DFT results

compound & space group & case & functional & result \\
\hline
tetragonal NbAu$_{3}$ & #123 & - & r2SCAN+SOC & mean density of states in a window of roughly ±0.2 eV centred on E$_{F}$ 0.557 states/eV per atom; mean Fermi speed 6.048 10⁵ m/s \\
ScPtZn & Cmcm & - & vdW-DF2 & mean density of states in a window of roughly ±0.2 eV centred on E$_{F}$ 0.566 states/eV per atom \\
rhombohedral HfW$_{2}$C$_{2}$ & #166 & - & DFT-PBEsol & mean density of states in a window of roughly ±0.2 eV centred on E$_{F}$ 0.434 states/eV per atom; arithmetic mean of the Voigt and Reuss shear moduli 166.8 GPa; VRH Young's modulus 424.2 GPa; c$_{11}$ 537.0 GPa; c$_{12}$ 145.2 GPa; c$_{13}$ 227.5 GPa \\
diyttrium carbide electride & #166 & (0001) biaxial strain, ε$_{∥}$ = +1.6%, ε$_{⊥}$ = 0 & BEEF-vdW & mean density of states in a window of roughly ±0.2 eV centred on E$_{F}$ 0.937 states/eV per atom; mean Fermi speed 1.971 10⁵ m/s; strain energy E$_{s}$ 6.806 meV atom⁻¹; ⟨σ$_{∥}$⟩ (tension positive) 2.906 GPa \\
orthorhombic Hf$_{2}$Mo$_{2}$C$_{3}$N & #47 & - & r2SCAN+SOC & mean density of states in a window of roughly ±0.2 eV centred on E$_{F}$ 0.282 states/eV per atom \\
tetragonal W$_{2}$SnP & #99 & - & r2SCAN+rVV10 & mean density of states in a window of roughly ±0.2 eV centred on E$_{F}$ 0.494 states/eV per atom; mean Fermi speed 4.130 10⁵ m/s \\
L12 NbZn$_{3}$ & - & - & DFT (r2SCAN) & mean density of states in a window of roughly ±0.2 eV centred on E$_{F}$ 0.332 states/eV per atom; mean Fermi speed 5.667 10⁵ m/s \\
rhombohedral SrHfP$_{2}$ & #166 & - & DFT-PBEsol & mean density of states in a window of roughly ±0.2 eV centred on E$_{F}$ 0.156 states/eV per atom; mean Fermi speed 5.923 10⁵ m/s; arithmetic mean of the Voigt and Reuss shear moduli 53.83 GPa; VRH Young's modulus 132.9 GPa; c$_{11}$ 149.2 GPa; c$_{12}$ 39.74 GPa \\